First-principles data

Formula  Space group  Case  Method  Result  experiment
Heusler Co2MnGa  Fm-3m  -  PBEsol  average DOS within approximately ±0.4 eV of the Fermi level 0.763 states/eV per atom; spin polarisation near the Fermi level 52.81 %; maximum atom-resolved spin moment 2.601 μB  ordered moment = 3 μB (L21, for Mn)
niobium monoxide  Pm-3m  bismuth dopant on a niobium site (Bi_Nb), substitution level 1/12  PBEsol  energy of substitution 4.53 eV  -